r2SCAN gives dititanium carbide (P-3m1, no. 164) a magnetic moment of 0.00 Bohr magnetons per atom.
r²SCAN+U predicts that MnFeF5 (Ima2) has a magnetic moment of 0.00 Bohr magnetons per atom.
r2SCAN gives Ba2ZnS3 (C2/m, no. 12) a magnetic moment of 0.00 Bohr magnetons per atom.
r²SCAN+rVV10 predicts that Hf2N2Te (I4/mmm) has a magnetic moment of 0.00 Bohr magnetons per atom.